DFT results

According to DFT-r2SCAN, zirconium vanadium gallium nitride (ZrV₅Ga₂N₂) in #38 has an energy of formation of -0.78 eV per atom.
According to SCAN+rVV10, LiCaZrAu intermetallic in #216 has an energy of formation of -0.31 eV per atom.
According to r²SCAN-L, Nb₂PtAu intermetallic in #123 has an energy of formation of -0.32 eV per atom.
According to SevenNet-l3i5 (machine-learned potential), VZrCN in R-3m has an energy of formation of -0.94 eV per atom.
According to rev-vdW-DF2, ordered In₀.₅Al₀.₅Se in #15 has an energy of formation of -0.73 eV per atom.
According to WC, ordered Rb₀.₅Cs₀.₅ScS₂ in #187 has an energy of formation of -1.79 eV per atom.
At the BEEF-vdW level, manganese indium carbide (Mn₂InC₂) in #65 (remark: not the ground state) shows an energy of formation of 0.57 eV per atom.
According to vdW-DF, potassium cadmium phosphide (KCdP) in #194 has an energy of formation of -0.47 eV per atom.
At the PET-OMat-S (machine-learned potential) level, Al2Cu in C2/m shows an energy of formation of -0.07 eV per atom. Experiment gives Al2Cu (θ, I4/mcm) a formation enthalpy of -40.2 kJ/mol.
At the DFT (LDA) level, InGa5Sb6 in Pmm2 (remark: doubtful: it includes the strain energy of another functional's geometry) shows an energy of formation of -0.11 eV per atom.
According to r²SCAN+D3(BJ), Li2InAlS4 in I-4 has an energy of formation of -1.37 eV per atom.
According to MACE-MPA-0 (machine-learned potential), CoCuPt₈ intermetallic in #65 has an energy of formation of -0.05 eV per atom.